DFT results

Zn2BeP2 (P42/nmc)
functional: HSE
calculated bandgap: 1.13 eV